Simulation summary

[r2SCAN+rVV10] a free-standing (001) film of 3 cation layers cut from polar orthorhombic (Pca21) ZrO2, polar axis c, with 1 × (F⁻ added on the positive face and O replaced by F on the negative face) per 27 Å² cell (remark: not checked against measurements): average nearest-neighbour bond length in cation plane 1 starting from the polarisation's positive face = 2.078 Å, average nearest-neighbour bond length in cation plane 2 starting from the polarisation's positive face = 2.158 Å, average nearest-neighbour bond length in cation plane 3 starting from the polarisation's positive face = 2.103 Å
[r2SCAN+rVV10] a free-standing (011) film of 8 cation layers cut from monoclinic (P21/c) HfO2, 1×2 cell, bare (remark: not checked against measurements): average bond distance in metal layer 1 counting inward from the surface (mean of top and bottom) = 2.062 Å, average bond distance in metal layer 2 counting inward from the surface (mean of top and bottom) = 2.120 Å, average bond distance in metal layer 3 counting inward from the surface (mean of top and bottom) = 2.123 Å, average bond distance in metal layer 4 counting inward from the surface (mean of top and bottom) = 2.127 Å
[r2SCAN+rVV10] free-standing wurtzite (P6_3mc) GaN(10-10) slab with 6 cation layers, 3 adsorbed H₂O per face in a 2×1 cell (33 Å²) (remark: not checked against measurements): average bond distance in metal layer 1 counting inward from the surface (mean of top and bottom) = 1.916 Å, average bond distance in metal layer 2 counting inward from the surface (mean of top and bottom) = 1.949 Å, average bond distance in metal layer 3 counting inward from the surface (mean of top and bottom) = 1.948 Å
[r2SCAN+rVV10] free-standing α-Al₂O₃(10-10) thin film (corundum, R-3c, 4 cation layers), Miller indices referred to a 4.8 × 4.8 × 13.0 Å cell, clean surface (remark: not checked against measurements; the film left that phase as it relaxed, and what it became depends on the search): average bond distance in metal layer 1 counting inward from the surface (mean of top and bottom) = 1.794 Å, average bond distance in metal layer 2 counting inward from the surface (mean of top and bottom) = 1.877 Å
[r2SCAN+rVV10] unsupported (100) nanosheet comprising 6 cationic layers of m-Hf₀.₅Zr₀.₅O₂ (P21/c), Hf/Zr alternating plane by plane, εxx = εyy = -1.5%, unpassivated (remark: not checked against measurements): average bond distance in metal layer 1 counting inward from the surface (mean of top and bottom) = 2.076 Å, average bond distance in metal layer 2 counting inward from the surface (mean of top and bottom) = 2.121 Å, average bond distance in metal layer 3 counting inward from the surface (mean of top and bottom) = 2.126 Å
[r2SCAN+rVV10] unsupported 6-cation-layer slab model of the rutile (P42/mnm) TiO₂ (100) surface, 3 adsorbed HF per face in a 2×2 cell (54 Å²) (remark: not checked against measurements): average bond distance in metal layer 1 counting inward from the surface (mean of top and bottom) = 1.906 Å, average bond distance in metal layer 2 counting inward from the surface (mean of top and bottom) = 1.945 Å, average bond distance in metal layer 3 counting inward from the surface (mean of top and bottom) = 1.950 Å
[r2SCAN+rVV10] free-standing wurtzite (P6_3mc) AlN(10-10) slab with 6 cation layers, εxx = εyy = +2%, clean slab (remark: not checked against measurements): average bond distance in metal layer 1 counting inward from the surface (mean of top and bottom) = 1.837 Å, average bond distance in metal layer 2 counting inward from the surface (mean of top and bottom) = 1.891 Å, average bond distance in metal layer 3 counting inward from the surface (mean of top and bottom) = 1.906 Å
[r2SCAN+rVV10] free-standing wurtzite (P6_3mc) ZnO(11-20) slab with 11 cation layers, clean slab (remark: not checked against measurements): average bond distance in metal layer 1 counting inward from the surface (mean of top and bottom) = 1.890 Å, average bond distance in metal layer 2 counting inward from the surface (mean of top and bottom) = 1.967 Å, average bond distance in metal layer 3 counting inward from the surface (mean of top and bottom) = 1.972 Å, average bond distance in metal layer 4 counting inward from the surface (mean of top and bottom) = 1.970 Å, average bond distance in metal layer 5 counting inward from the surface (mean of top and bottom) = 1.969 Å, average bond distance in metal layer 6 counting inward from the surface (mean of top and bottom) = 1.970 Å
[r2SCAN+rVV10] (100)-oriented freestanding β-Ga₂O₃ (C2/m) film 6 cation layers thick, 1 NH₃ adsorbed per side per 35 Å², (2×1) surface unit cell, indices of the 12.2 × 3.0 × 5.8 Å bulk cell (remark: not checked against measurements): average bond distance in metal layer 1 counting inward from the surface (mean of top and bottom) = 1.936 Å, average bond distance in metal layer 2 counting inward from the surface (mean of top and bottom) = 1.929 Å, average bond distance in metal layer 3 counting inward from the surface (mean of top and bottom) = 1.930 Å
[r2SCAN+rVV10] free-standing rock-salt (Fm-3m) MgO(210) slab with 16 cation layers, 4 adsorbed H₂O per face in a 2×1 cell (39 Å²) (remark: not checked against measurements): average bond distance in metal layer 1 counting inward from the surface (mean of top and bottom) = 2.084 Å, average bond distance in metal layer 2 counting inward from the surface (mean of top and bottom) = 2.098 Å, average bond distance in metal layer 3 counting inward from the surface (mean of top and bottom) = 2.088 Å, average bond distance in metal layer 4 counting inward from the surface (mean of top and bottom) = 2.083 Å, average bond distance in metal layer 5 counting inward from the surface (mean of top and bottom) = 2.099 Å, average bond distance in metal layer 6 counting inward from the surface (mean of top and bottom) = 2.094 Å
[r2SCAN+rVV10] a free-standing (110) film of 5 cation layers cut from rutile (P42/mnm) SnO2, bare (remark: not checked against measurements): average bond distance in metal layer 1 counting inward from the surface (mean of top and bottom) = 2.050 Å, average bond distance in metal layer 2 counting inward from the surface (mean of top and bottom) = 2.061 Å, average bond distance in metal layer 3 counting inward from the surface (mean of top and bottom) = 2.061 Å